HSE12s run on MnPt3Ni4 in P4/mmm, -1% biaxial strain in the (001) plane (remark: not the ground state) finished: calculated energy band gap = 0.0 eV
r2SCAN-L run on TiRh in P4/mmm, +2% biaxial strain in the (001) plane finished: DOS within ~0.2 eV of EF = 1.368 states/eV per atom, mean Fermi speed = 3.338 10⁵ m/s, average in-plane stress (tensile positive) = 2.138 GPa
HSE06 run on orthorhombic Cs₃H₂F in Cmcm, orthorhombic finished: ρ = 3.780 g/cm³, mean nearest-neighbor separation = 3.072 Å, unit-cell parameter a = 6.263 Å, cell length b = 18.80 Å, lattice parameter c = 6.265 Å
HISS run on monoclinic C₂₆H₁₂F₂N₂O₄ in P2₁/c, monoclinic, 2 GPa finished: calculated min. direct gap = 2.515 eV
r2SCAN run on orthorhombic CaMgW₄O₁₀ in Amm2, orthorhombic finished: ρ = 7.985 g/cm³, mean nearest-neighbor separation = 1.941 Å, unit-cell parameter a = 10.07 Å, cell length b = 3.795 Å, lattice parameter c = 10.45 Å, W-site bond distance averaged over the first neighbor shell = 1.877 Å
r2SCAN run on monoclinic PdTe₅ in C2/m, monoclinic, (001)-plane biaxial strain: -2% finished: DOS within ~0.2 eV of EF = 0.175 states/eV per atom, strain energy = 3.881 meV per atom, average in-plane stress (tensile positive) = -1.076 GPa
MVS run on Ga3AlNAs3 in R3m finished: reflectance (589 nm) = 24.65 %, refractive index at 589 nm = 2.955, imaginary refractive index (589 nm) = 0.209, refractive index at 193 nm = 1.890, imaginary refractive index (193 nm) = 2.471
PBEsol run on tetragonal V₄W in I4/m, tetragonal finished: mean atomic volume = 13 Å³/atom